FePtPdNi (space group I-4m2)
functional: BEEF-vdW
remark: doubtful: it includes the strain energy of another functional's geometry
formation energy: -0.10 eV per atom